First-principles data

a shorted capacitor of polar (Pca21) Hf0.5Zr0.5O2 (001) between W(110) electrodes, 8 cation planes thick, ordered alloy, bcc W strained to fit the film, abrupt single-domain model, polarization counted from cubic fluorite, polarized from bottom to top, with one added H atom between cation planes 3 and 4 from the bottom, one per 79 Å², neutral cell, planes counted from the interface that the polarization points away from by r²SCAN+rVV10 (remark: not checked against measurements) → defect-induced band shift relative to the Fermi level in cation plane 1 -0.11 eV, defect-induced band shift relative to the Fermi level in cation plane 2 -0.29 eV, defect-induced band shift relative to the Fermi level in cation plane 3 -0.43 eV, defect-induced band shift relative to the Fermi level in cation plane 4 -0.40 eV, defect-induced band shift relative to the Fermi level in cation plane 5 -0.31 eV, defect-induced band shift relative to the Fermi level in cation plane 6 -0.21 eV
a shorted capacitor of polar (Pca21) Hf0.5Zr0.5O2 (001) between CoAl(110) electrodes, 8 cation planes thick, ordered alloy, CsCl-type CoAl strained to fit the film, abrupt single-domain model, polarization counted from cubic fluorite, polarized from bottom to top, with one O vacancy in the outermost layer at the top interface, one per 79 Å², neutral cell, planes counted from the interface that the polarization points away from by r²SCAN+rVV10 (remark: not checked against measurements; the electrode is strained by up to 6.9%; the defect may be spread over several sites) → defect-induced band shift relative to the Fermi level in cation plane 1 -0.03 eV, defect-induced band shift relative to the Fermi level in cation plane 2 -0.07 eV, defect-induced band shift relative to the Fermi level in cation plane 3 -0.11 eV, defect-induced band shift relative to the Fermi level in cation plane 4 -0.15 eV, defect-induced band shift relative to the Fermi level in cation plane 5 -0.20 eV, defect-induced band shift relative to the Fermi level in cation plane 6 -0.27 eV
short-circuited TiN(111)/Al0.67Sc0.33N(0001)/TiN(111) capacitor with a wurtzite film and Ti-terminated electrodes, 8 cation planes thick, ordered alloy with zigzag chains of the rarer cation, rock-salt TiN strained to fit the film, abrupt single-domain model, polarized from bottom to top, with one added H atom in the layer of cation plane 6 from the bottom, one per 55 Å², neutral cell, planes counted from the interface that the polarization points away from by r²SCAN+rVV10 (remark: not checked against measurements; the electrode is strained by up to 5.6%) → defect-induced band shift relative to the Fermi level in cation plane 1 -0.06 eV, defect-induced band shift relative to the Fermi level in cation plane 2 -0.24 eV, defect-induced band shift relative to the Fermi level in cation plane 3 -0.43 eV, defect-induced band shift relative to the Fermi level in cation plane 4 -0.56 eV, defect-induced band shift relative to the Fermi level in cation plane 5 -0.69 eV, defect-induced band shift relative to the Fermi level in cation plane 6 -0.89 eV
wurtzite Al0.67Sc0.33N(0001) thin-film capacitor with its top and bottom Mo(110) electrodes shorted together, 8 cation planes thick, ordered alloy with zigzag chains of the rarer cation, bcc Mo strained to fit the film, abrupt single-domain model, polarized from bottom to top, with one N vacancy in the layer of cation plane 7 from the bottom, one per 83 Å², neutral cell, planes counted from the interface that the polarization points away from by r²SCAN+rVV10 (remark: not checked against measurements) → defect-induced band shift relative to the Fermi level in cation plane 1 -0.02 eV, defect-induced band shift relative to the Fermi level in cation plane 2 -0.07 eV, defect-induced band shift relative to the Fermi level in cation plane 3 -0.14 eV, defect-induced band shift relative to the Fermi level in cation plane 4 -0.23 eV, defect-induced band shift relative to the Fermi level in cation plane 5 -0.30 eV, defect-induced band shift relative to the Fermi level in cation plane 6 -0.32 eV
polar Pca2_1 HfO2(001) slab between two IrAl(110) electrodes held at the same potential, 8 cation planes thick, CsCl-type IrAl strained to fit the film, abrupt single-domain model, polarization counted from cubic fluorite, polarized from bottom to top, with one O moved from the film's outermost layer into the electrode at the top interface, one per 79 Å², neutral cell, planes counted from the interface that the polarization points away from by r²SCAN+rVV10 (remark: not checked against measurements) → defect-induced band shift relative to the Fermi level in cation plane 1 -0.02 eV, defect-induced band shift relative to the Fermi level in cation plane 2 -0.04 eV, defect-induced band shift relative to the Fermi level in cation plane 3 -0.07 eV, defect-induced band shift relative to the Fermi level in cation plane 4 -0.09 eV, defect-induced band shift relative to the Fermi level in cation plane 5 -0.12 eV, defect-induced band shift relative to the Fermi level in cation plane 6 -0.14 eV
(001)-oriented polar orthorhombic Hf0.5Zr0.5O2 (space group Pca2_1) between short-circuited (111)-oriented silver electrodes, 8 cation planes thick, ordered alloy, fcc Ag strained to fit the film, abrupt single-domain model, polarization counted from cubic fluorite, polarized from bottom to top, with one O moved from the film's outermost layer into the electrode at the top interface, one per 79 Å², neutral cell, planes counted from the interface that the polarization points away from by r²SCAN+rVV10 (remark: not checked against measurements) → defect-induced band shift relative to the Fermi level in cation plane 1 -0.06 eV, defect-induced band shift relative to the Fermi level in cation plane 2 -0.06 eV, defect-induced band shift relative to the Fermi level in cation plane 3 -0.07 eV, defect-induced band shift relative to the Fermi level in cation plane 4 -0.08 eV, defect-induced band shift relative to the Fermi level in cation plane 5 -0.10 eV, defect-induced band shift relative to the Fermi level in cation plane 6 -0.14 eV